First-principles data

1. FePO4 (P-1): r²SCAN+U Bader partial charge averaged over Fe sites 2.01 e, Bader partial charge averaged over P sites 3.89 e, Bader partial charge averaged over O sites -1.48 e
2. Na2PbCeSe4 (P2/m): r²SCAN+rVV10 shifted to the HSE06 gap theoretical absorption onset relative to the band gap 0.34 eV, direct absorption edge (α = 10 μm⁻¹) 2.12 eV, direct absorption coefficient at 589 nm 9.3 per μm, ideal solar cell efficiency for a 0.5 μm thick absorber with direct absorption only 24.0 %